Computed values

SrPH (space group R3m) by HSE06 -> theoretical band gap 1.54 eV
Ga₄Pt₄K (space group I422), (310)-oriented surface by r2SCAN -> surface energy 0.67 J/m2